First-principles data

B2GP-PLYP-D3(BJ)//ωB97X-D3(BJ) run on gaseous Cu(NH3), name: amminecopper (remark: not checked against measurements) finished: IE_v = 5.85 eV, adiabatic IP = 5.76 eV, vertical electron affinity EA_v = 0.28 eV
CCSD(T)//ωB97X-D3(BJ) run on gaseous GeHMe3, name: trimethylgermane (remark: not checked against measurements) finished: IE_v = 10.50 eV, adiabatic IP = 9.39 eV
ωB97M-V//ωB97X-D3(BJ) run on gaseous MoCl4(PMe3), name: tetrachloro(trimethylphosphine)molybdenum (remark: not checked against measurements) finished: IE_v = 8.35 eV, adiabatic IP = 8.17 eV, vertical electron affinity EA_v = 1.94 eV, adiabatic electron affinity = 2.83 eV, anion VDE = 3.36 eV
CCSD(T)//ωB97X-D3(BJ) run on gaseous ScCl2(SH), name: dichloro(sulfanyl)scandium (remark: not checked against measurements) finished: IE_v = 10.30 eV, adiabatic IP = 9.69 eV, vertical electron affinity EA_v = 1.40 eV, adiabatic electron affinity = 1.62 eV, anion VDE = 1.88 eV
r2SCAN-D4//ωB97X-D3(BJ) run on gaseous SiMe3(O2CH), name: (formato)trimethylsilane (remark: not checked against measurements) finished: IE_v = 9.80 eV, adiabatic IP = 9.13 eV
B2GP-PLYP-D3(BJ)//ωB97X-D3(BJ) run on gaseous CuCp(SMe2), name: (cyclopentadienyl)(dimethyl sulfide)copper (remark: not checked against measurements; the double hybrid and the other functionals disagree) finished: IE_v = 7.78 eV, vertical photodetachment energy of the anion (loosely associated fragments) = 3.96 eV
ωB97M-V//ωB97X-D3(BJ) run on gaseous AuMe3, name: trimethylgold (remark: not checked against measurements) finished: IE_v = 8.63 eV, adiabatic IP = 8.17 eV, vertical electron affinity EA_v = 0.91 eV, adiabatic electron affinity = 1.26 eV, anion VDE = 1.59 eV
PBE0-D3(BJ)//ωB97X-D3(BJ) run on gaseous GaOCl, name: chlorooxogallium (remark: not checked against measurements) finished: IE_v = 10.20 eV, adiabatic IP = 9.96 eV, vertical electron affinity EA_v = 0.80 eV, adiabatic electron affinity = 1.82 eV, anion VDE = 2.95 eV
CCSD(T)//ωB97X-D3(BJ) run on gaseous MnO, name: manganese monoxide finished: IE_v = 8.80 eV
r2SCAN-D4//ωB97X-D3(BJ) run on gaseous HtBu-amd, name: N,N'-di-tert-butylacetamidine (remark: this method's mean absolute error is over its lab check's limit) finished: IE_v = 7.57 eV
PBE0-D3(BJ)//ωB97X-D3(BJ) run on gaseous YH(OMe)2, name: hydridodimethoxoyttrium (remark: not checked against measurements) finished: IE_v = 8.59 eV, adiabatic ionization potential with rearrangement of the cation = 7.22 eV, vertical electron affinity EA_v = 0.38 eV, adiabatic electron affinity = 0.61 eV, anion VDE = 0.74 eV
ωB97M-V//ωB97X-D3(BJ) run on gaseous Ge(OH)(OiPr), name: hydroxo(isopropoxo)germanium (remark: not checked against measurements) finished: IE_v = 9.75 eV, adiabatic IP = 9.14 eV, adiabatic electron affinity = 0.14 eV, anion VDE = 0.31 eV